{"compound": "Pt4GeTe5", "space_group": "R-3m, #166", "system": "-2.4% (11-20) biaxial strain", "method": "PET-OMat-S (machine-learned potential)", "E(ε) − E(0) [meV/atom]": 11.61, "mean biaxial stress (tension positive) [GPa]": -3.514}
{"compound": "CuSc", "space_group": "Pm-3m, #221", "system": "same cell size and shape as ScAg", "method": "PET-OMAD-S (machine-learned potential)", "longitudinal sound velocity vl (polycrystalline) [km/s]": 4.387, "transverse sound velocity vt of the polycrystalline aggregate [km/s]": 2.499, "Debye temperature derived from elastic moduli [K]": 308.2}
{"compound": "Co2Ag2In3Sb3", "space_group": "P3m1, #156", "system": "same cell size and shape as In3Cu2Co2Sb3", "method": "GGA-PBEsol", "N(E) within ~0.2 eV of EF [states/eV per atom]": 0.458, "G_VRH [GPa]": 35.20, "Hill-averaged Young's modulus [GPa]": 96.91, "c11 [GPa]": 165.8, "c12 [GPa]": 123.5, "c13 [GPa]": 102.5}
{"compound": "Ga4Pd2Sc3", "space_group": "P-6, #174", "method": "AM05", "N(E) within ~0.2 eV of EF [states/eV per atom]": 0.356}
{"compound": "ordered InSbS1.5Te1.5", "space_group": "P2/m, #10", "system": "+1.2% shear deformation between [100] and [010]", "method": "r²SCAN+D3(BJ)", "N(E) within ~0.2 eV of EF [states/eV per atom]": 0.217, "E(ε) − E(0) [meV/atom]": 0.342, "shear stress component [GPa]": 0.336}
{"compound": "VTa2N3", "space_group": "P-6, #174", "method": "PET-OMat-S (machine-learned potential)", "remark": "without LO-TO splitting", "highest optical phonon frequency at Γ [1/cm]": 657}
{"compound": "TiHfC", "space_group": "P4/nmm, #129", "method": "GGA-PBEsol", "volume per atom [Å³ per atom]": 12.6}
{"compound": "Ir3Co4Rh", "space_group": "P4mm", "system": "at 1.5 GPa", "method": "r2SCAN meta-GGA", "volume per atom [Å³ per atom]": 12.6}
{"compound": "Pd3V2", "space_group": "I4/mmm, #139", "system": "+1.5% uniaxial strain parallel to [110]", "method": "OFR2", "N(E) within ~0.2 eV of EF [states/eV per atom]": 1.013}
{"compound": "MoTaS2Te2", "space_group": "R3m, #160", "method": "rev-vdW-DF2", "volume per atom [Å³ per atom]": 22.3}
{"compound": "ZrTa2SiC4", "space_group": "P3m1", "method": "PET-MAD-S 1.6 (machine-learned potential)", "c44 [GPa]": 82.50, "Poisson's ratio (Voigt–Reuss–Hill average)": 0.305, "longitudinal sound velocity vl (polycrystalline) [km/s]": 6.154, "transverse sound velocity vt of the polycrystalline aggregate [km/s]": 3.257, "Debye temperature derived from elastic moduli [K]": 452.9}
{"compound": "SnHf2Mg2O8", "space_group": "C2/m, #12", "method": "OFR2", "remark": "doubtful", "harmonic mean of the directional hole effective masses [mₑ]": 2.333}